DFT results

* HgLaScCd [F-43m]: HSE06 lowest zone-centre optic mode frequency (negative when imaginary) 64.76 1/cm